(111)-oriented iridium with a clean surface, etch step O3(g) → O (on 1 Ir) + O2 (on 2 Ir) (O3 breaking its O-O bond), periodic surface cell, 1.02 nm² in area | r2SCAN+rVV10 (remark: its electronic state is in doubt) | ZPE(product) − ZPE(separated reactants) 0.04 eV
Te-doped polar orthorhombic ZrO2 (Pca2₁) with Te on 12.5% of cation sites, relaxed lattice parameters and positions (zero stress), one Zr28Te4O64 SQS, no configurational averaging | r2SCAN | average clamped static dielectric constant 30.3 | εa at fixed strain (static, long axis) 32.1 | static dielectric tensor component ε22 at constant strain 31.0 | ε33^S (static, polar axis c) 27.9
amorphous In2O3, O atom (bonded to 4 In; to 3 In without the defect; 3.17 Å from the defect) at interstitial H (charge -1; as a hydroxyl; nearest metals In at 2.7 Å, In at 2.9 Å, In at 2.9 Å, In at 3.0 Å and In at 3.2 Å) | r2SCAN (remark: such values missed their lab check; a learned potential made the glass; the structure isn't a minimum in HSE06; it may ionize in a larger cell; metals trap two of the electrons, and in HSE06 such forms are almost never as stable as charge +1; includes a lasting rearrangement of the glass; the sign means little, as η is near 1) | C_Q (e²qQ/h) of ¹⁷O 3.19 MHz | asymmetry ηQ of the quadrupole coupling tensor 0.97
Ru(0001) slab with an ordered (2×2) overlayer of O adatoms in threefold hcp positions (¼ monolayer), surface Ru atom (bonded to O and 9 Ru, and to C of the adsorbate; 1.1 Å below the adsorbate-free surface's top heavy atom; one of 2 alike) beside intact adsorbed CH3, adsorbed at a surface density of 0.99 × 10¹⁴ per cm² | PBEsol ΔSCF on r2SCAN+rVV10 geometries | Ru 3d5/2 core-electron binding energy (CEBE) from EF on a scale anchored to one measured line 280.14 eV | XPS chemical shift of Ru 3d5/2 from the substrate component 0.14 eV
gaseous Fe(CO)2(NO)⁻, singlet, anion of: dicarbonyl(nitrosyl)iron | ωB97X-D3(BJ) (remark: a ground state's spin is unsure) | ZPVE 0.600 eV | harmonic frequency of the softest vibrational mode 59 cm^-1 | maximum harmonic vibrational wavenumber 1998 cm^-1
CaPtSi (calcium platinum silicide) (P21/c), r2SCAN-relaxed structure, b < a < c | PBEsol + Boltzmann transport with a constant mean free path (remark: the same calculation in r2SCAN missed its lab check) | apparent charge-carrier density from the modulus of the mean Hall constant at 295 K 2.70 ×10²² cm⁻³ | Hall mobility per nm of mean free path at 295 K 0.670 cm2/V·s
the gas-phase dissociative electron attachment e⁻ + SnMe2Et → SnMe2⁻ + C2H5 | PBE0-D3(BJ)//ωB97X-D3(BJ) (remark: not checked against measurements) | thermochemical threshold Eth(0 K) 0.70 eV
clean (111) facet of Cu, HfCl4 adsorbed on a full inhibitor layer of methanesulfonic acid (bound by MeSO3H → CH3SO3* + ½ H2; 5.4 per nm²), less one molecule per cell,, 1.48 nm² of surface per supercell | r2SCAN+rVV10 (remark: the inhibitors move aside, over an unknown barrier; the reference layer relaxed to a lower form) | minimum Cl(molecule)–Cu(surface) distance 2.43 Å | nearest-neighbor distance from the molecule's Hf to inhibitor O 2.10 Å | Δz of the precursor's Hf from the undisturbed layer's top heavy atom, positive above it 0.2 Å | total Bader charge of the adsorbed molecule 0.02 e
elementary step CH3C* → CH2C* + H* at the Co/Si-terminated (100) surface of CoSi | r2SCAN+rVV10//rev-vdW-DF2 (remark: the same calculation in rev-vdW-DF2 missed its lab check; the slab's lower magnetic state isn't used) | activation barrier relative to the adsorbed reactant 0.68 eV
cleavage of the Si–Ge bond by HF in water for the SiF3-GeH3 cluster model of SiGe, plus 3 explicit H2O, etchant conc. 1 M, proceeding associatively | DLPNO-CCSD(T)/CBS//B3LYP-D4 plus ωB97M-V/SMD solvation (remark: this method missed its lab check; a lower path may exist; ωB97M-V's barriers for Ge and SiGe are far above those from measured etch rates) | Gibbs energy of activation at 25 °C taken as the largest increase from the reactants or any preceding minimum 93.4 kJ/mol | log10(k_Eyring/s⁻¹) per bond at 25 °C with 1 mol/L etchant -3.6
x = 1.75 composition of a-SiOₓ modeled by Si40O70, one Ar atom, bottleneck of one cell, ring = 7 Si + 6 O, d(bottleneck center–nearest atom) = 2.44 Å in the unperturbed host, guest–host d_min = 2.71 Å for Ar···O | r2SCAN on r2SCAN+rVV10 geometries (remark: not checked against measurements; the glass is a bond-switching model) | permeation barrier (highest point on the lowest-barrier path through the glass, relative to the free gas) 0.86 eV | diffusion barrier (highest point on the lowest-barrier path through the glass, relative to the lowest-energy site) 0.93 eV
melt-quenched amorphous InGaZnO4 (quench rate 3 K/ps), random O atom, pristine | r2SCAN with half a core hole (remark: such values missed their lab check; a learned potential made the glass) | O K-edge onset (σ = 0.25 Mb, 1 eV broadening, calibrated to expt. ZnO peak, avg. of 32 sites) 532.20 eV | O K-edge onset (σ = 0.25 Mb, 1 eV broadening, calibrated to expt. ZnO peak, min. of 32 sites) 531.06 eV | O K-edge onset (σ = 0.25 Mb, 1 eV broadening, calibrated to expt. ZnO peak, max. of 32 sites) 533.64 eV | 1σ dispersion in the onset position of the oxygen K absorption edge over 32 sites 0.57 eV | photon energy at which the O K-edge cross-section first reaches 0.25 Mb, averaged over the 6 sites bonded to 2 Ga and 1 Zn (1 eV broadening, calibrated to the measured ZnO peak) 532.76 eV | photon energy at which the O K-edge cross-section first reaches 0.25 Mb, averaged over the 3 sites bonded to 1 Ga and 2 Zn (1 eV broadening, calibrated to the measured ZnO peak) 532.24 eV
model of the native oxide film on cobalt, wurtzite CoO(0001) with bridging OH at a surface density of 5.7 nm⁻², reaction Ru(tmm)(CO)3 → C7H5O3Ru* + H* (by C-H scission, and then H2O leaves to the gas, taking the surface's OH with it; Ru(tmm)(CO)3 = tricarbonyl(trimethylenemethane)ruthenium), 1.40 nm² supercell, gas pressure 10 Pa | transition-state theory on rev-vdW-DF2//r2SCAN+rVV10 (remark: not checked against measurements; this method nearly closes the oxide's gap; with estimated vibrations) | EA (Arrhenius) for volatile product desorption at 250 °C 1.05 eV | log10[k_des(product) (s⁻¹)] at 250 °C 6.6
periodic stack of TiO2 and SiO2 (001) layers sharing one rutile lattice, 3/1 periodicity in cation planes, stress-free lattice of Amm2 symmetry, a ≤ b taken along the ideal rutile axes | r2SCAN+rVV10 (remark: not checked against measurements; the cell is polar, so this may be a frozen ferroelectric's response; undoped rutile TiO2 comes out much too soft) | point-charge polarization with formal ionic charges 19.3 μC/cm²
gas-phase dissociation GeMeF3 → GeF3 + CH3 | PBE0-D3(BJ)//ωB97X-D3(BJ) (remark: not checked against measurements) | bond dissociation energy (BDE) at 0 K 3.58 eV
aqueous oxidation of the Si-Si bond of SiH2-SiH2 in the ring SiH2(SiH2)5 (a cluster model of amorphous silicon) by HO2⁻, +3 explicit H₂O, c(etchant) = 1 mol/L, stepwise oxidation, alternative to the most favorable path found | ωB97M-V/SMD//B3LYP-D4 (remark: this method missed its lab check) | Gibbs energy of activation at 25 °C taken as the largest increase from the reactants or any preceding minimum 56.6 kJ/mol